crystal	case	functional	remark	result
B4 ZnO	C on the O site (CO)	r2SCAN	-	distance from the C atom to its nearest neighbour, O (charge +4) 1.16 Å; displacement of the C atom from the lattice site (charge +4) 1.25 Å; distance from the C atom to its nearest neighbour, O (charge +3) 1.22 Å; displacement of the C atom from the lattice site (charge +3) 1.34 Å; distance from the C atom to its nearest neighbour, Zn (charge +1) 2.05 Å; displacement of the C atom from the lattice site (charge +1) 0.01 Å
Ge-doped rocksalt Al$_{0.67}$Sc$_{0.33}$N with Ge on 6.25% of cation sites and charge-compensating cation vacancies on 2.08%	fully relaxed, single Al$_{28}$Sc$_{16}$Ge$_{3}$N$_{48}$ SQS	HSE06 on r2SCAN+rVV10 geometries	the same calculation in r2SCAN+rVV10 missed its lab check	energy relative to the wurtzite phase 133.7 meV per formula unit